According to DFT (r2SCAN), AlTa6C3S6 (C2/m) has a λ at the reflectance dip of 610 nm and a reflectance R(λ_dip) of 32 %.
At the DFT (r2SCAN) level, tetragonal ordered Zr0.5Ti2.5Mn2 (P4/mmm, tetragonal) shows a λ at the reflectance dip of 440 nm and a reflectance R(λ_dip) of 50 %.
According to DFT (r2SCAN), CaAg6Ge2 (P4/mmm) has a λ at the reflectance dip of 600 nm and a reflectance R(λ_dip) of 58 %.
At the DFT (r2SCAN) level, SnTaS2 (P-6m2) shows a λ at the reflectance dip of 490 nm and a reflectance R(λ_dip) of 34 %.